Task: estimate the r2SCAN result for the tetragonal FeSnRuO6(110) surface (P42nm) (O (out of 3 O) termination above 2 O (out of 3 O) and Fe2Sn2Ru2O6).
Answer: surface formation energy 1.1 J m⁻²